ωB97X-D3(BJ) predicts that the product complex of the gas-phase protolysis Ni(acac)2 + HCl → Ni(acac)Cl + Hacac (triplet; Hacac: acetylacetone (enol), acac: acetylacetonate) has a r(H–O) for the bond made in the reaction of 1.00 Å and a Mayer bond order of the new H–O bond made by the reaction of 0.89.

a mean-field microkinetic model on rev-vdW-DF2 (worse than guessing on published processes) gives thermal ALD of PtSi on Si-terminated PtSi(011) (axes b < a < c) from PtF6, then Si2Cl6, then H2 (doses: 10 Pa for 2 s then 100 Pa for 10 s then 100 Pa for 10 s, with 5 s purges) (remark: this model missed its lab check; saturation is unsure, as dense layers rebuild the surface; no growth of PtSi; that may be false, as this functional puts deposition too far uphill) a net Pt loading per cycle at T = 100 °C of 0.00 atoms/nm², a net Si loading per cycle at T = 100 °C of 0.00 atoms/nm², a net Pt loading per cycle at T = 200 °C of 0.00 atoms/nm² and a net Si loading per cycle at T = 200 °C of 0.00 atoms/nm².